1. Hf2Ta5C7 (space group R-3m), W substituting for Ta (site 1 of 3), 5% W: r2SCAN+rVV10 mean density of states in a window of roughly ±0.4 eV centred on EF 0.265 states/eV per atom